Calculated properties

formula	symmetry	theory	result
Nb-Re compound Nb4Re	R-3m	r2SCAN	mean Bader atomic volume of niobium 15.8 Å^3; mean Bader atomic volume of rhenium 22.4 Å^3
ordered PbZr0.8Ti0.2O3	Cm	r2SCAN	elastic constant C11 170 GPa; elastic constant C12 71.1 GPa; elastic constant C13 100 GPa; elastic constant C22 232 GPa; elastic constant C23 98.8 GPa; elastic constant C33 202 GPa